{"compound": "RbAuS2", "space_group": "P4/mbm", "method": "GGA-PBEsol", "formation energy [eV/atom]": -0.59}
{"compound": "SrSe3", "space_group": "#113", "method": "GGA-PBEsol", "formation energy [eV/atom]": -1.01}
{"compound": "IrYSi3", "space_group": "#107", "method": "r2SCAN+SOC", "remark": "doubtful: it includes the strain energy of another functional's geometry", "formation energy [eV/atom]": -0.83}
{"compound": "HgSn2PbTe4", "space_group": "#10", "method": "GGA-PBEsol", "formation energy [eV/atom]": -0.24}
{"compound": "CdNa4As2", "space_group": "#166", "method": "LDA", "remark": "doubtful: it includes the strain energy of another functional's geometry", "formation energy [eV/atom]": -0.38}
{"compound": "AlAg3Cu2Co2", "space_group": "#99", "method": "BEEF-vdW", "remark": "doubtful: it includes the strain energy of another functional's geometry", "formation energy [eV/atom]": 0.14}
{"compound": "Al2In3Sb5", "space_group": "#119", "method": "MACE-MPA-0+D3(BJ) (machine-learned potential)", "formation energy [eV/atom]": -0.05}
{"compound": "GaAlBaSe4", "space_group": "#40", "method": "r²SCAN", "formation energy [eV/atom]": -1.41}